Simulation summary

At the DFT (PBEsol) level, ZrTa3Al2 [Fmm2] shows a density of states within about 0.2 eV of the Fermi level of 0.485 states/eV per atom, a shear modulus (Hill average) of 94.50 GPa, a Young's modulus (Hill average) of 237.9 GPa, a Drude plasma energy (mean over directions) of 2.930 eV, a resistivity times mean free path, ρλ (mean over directions) of 20.39 10⁻¹⁶ Ω m² and a Poisson's ratio (Hill average) of 0.259.
According to DFT (r2SCAN), AlCo2Sc [Fm-3m] (with the lattice vectors of ScCo2Sn) has a density of states within about 0.2 eV of the Fermi level of 0.338 states/eV per atom, a mean Fermi velocity of 2.892 10⁵ m/s and a largest spin moment on one atom of 0.191 μB.
According to hybrid DFT (HSE06), BaPdNiSi [R3m] (remark: without LO-TO splitting) has a highest zone-center phonon of 301 cm-1.
At the DFT (PBEsol) level, Cu2ZnSnS2Te2 [Fmm2] (at 8 GPa) shows a lowest optical phonon at the zone centre (negative if imaginary) of 22.40 cm⁻¹.
At the hybrid DFT (HSE06) level, NbS4W2 [C2/m] shows a computed band gap of 0.0 eV.
According to DFT (r2SCAN), AlAsGa2P2 [Imm2] has a volume of 21 Å³/atom.
According to r²SCAN+rVV10, Sb2STeSe [P2/m] (remark: without LO-TO splitting) has a highest zone-center phonon of 217 cm-1.
According to DFT (PBEsol), CuSe2V [P63mc] has an elastic constant C44 of 48.88 GPa, a Poisson's ratio (Hill average) of 0.296, a longitudinal speed of sound in a polycrystal of 5.068 km/s, a transverse speed of sound in a polycrystal of 2.726 km/s and an elastic Debye temperature of 353.6 K.
At the optB86b-vdW level, CGaV2 [P63/mmc] (+1.5% isotropic strain within the (0001) plane) shows a volume of 12 Å³/atom.
At the r²SCAN+SOC level, AgAl7 [Fmmm] shows a density of states within about 0.2 eV of the Fermi level of 0.327 states/eV per atom.
According to SevenNet-0+D3(BJ) (machine-learned potential), barium zinc oxide [Cmcm] has a formation energy of -2.1 eV/atom.
At the hybrid DFT (HSE06) level, Hf2GaC [R-3m] shows an elastic Debye temperature of 390.4 K.